First-principles data

At the ωB97M-V/SMD//B3LYP-D4 level, the aqueous cleavage of the Hf-N bond of Hf(OH)3-NHHf(OH)3 (a cluster model of the oxidised surface of a nitride of Hf) by H2O2 (keeping its O-O bond) (3 further explicit waters, etchant at 1 mol/L, a path on which the metal first binds the new group) (remark: this method missed its lab check; the metal has fewer neighbors than in many solids, so may react far more easily than its film; the metal may hold too few waters; ωB97M-V's barriers on metals are below measured ones; forms with a further bridge, which can be much lower, were left out) shows a continuum solvation contribution to the Gibbs energy of activation at 25 °C of -16.7 kJ/mol, a ΔZPE term of the free-energy barrier ΔG‡ at 25 °C of -0.2 kJ/mol, a thermal enthalpy term ΔH‡_therm of the Gibbs energy of activation at 25 °C of -0.7 kJ/mol and an entropy correction (-TΔS) to the Gibbs activation energy at 25 °C of 0.3 kJ/mol.
At the ωB97M-V/SMD//B3LYP-D4 level, the H3PO4-mediated hydrolysis of the Si–Br bond on halogen-etched silicon in aqueous media (cluster model: Si(SiH3)3–Br) (extra explicit waters: 3, etchant: 1 M, mechanism: associative) (remark: this method missed its lab check; another of the molecules may react from a side branch more easily; rough, as its top isn't a saddle) shows a continuum solvation contribution to the Gibbs energy of activation at 25 °C of 12.0 kJ/mol, a ΔZPE term of the free-energy barrier ΔG‡ at 25 °C of 6.7 kJ/mol, a thermal enthalpy term ΔH‡_therm of the Gibbs energy of activation at 25 °C of -0.6 kJ/mol and an entropy correction (-TΔS) to the Gibbs activation energy at 25 °C of 57.9 kJ/mol.